r2SCAN meta-GGA gives Mg5NbO6 (C2/m) a formation energy of -2.49 eV per atom. DFT (PBEsol) gives Mg3ZrSc2Pd6 (Immm) a formation energy of -0.77 eV per atom.